| Compound | Space group | Functional | Remark | Energy of mixing from ZnIn2TiO6 and ZnAl2TiO6 in the R3 structure [meV/atom] |
|---|---|---|---|---|
| ZnAlInTiO<sub>6</sub> | R3 | HSE06 | doubtful: it includes the strain energy of another functional's geometry | 30.50 |